Simulation summary

## Ni3Pt in P6_3/mmc, hexagonal
BEEF-vdW results
density of states within about 0.4 eV of the Fermi level: 1.634 states/eV per atom
spin polarisation near the Fermi level: -65.91 %
largest spin moment on one atom: 0.701 μB

## ScCu6O8 in Fm-3m, neutral O vacancy, 30-atom cell, from the pure elements
MACE-MPA-0 (machine-learned potential) results
formation energy: 2.14 eV

## TeSe2 in R-3m, rhombohedral, nanosheet, number of layers: 3
TPSS results
ionization energy: 5.50 eV

## VTaC2 in P3, trigonal, Nb on the Ta site (Nb_Ta) (site 3 of 3), 1/9 substitution
optB88-vdW results
remark: doubtful: it includes the strain energy of another functional's geometry
substitution energy: 0.23 eV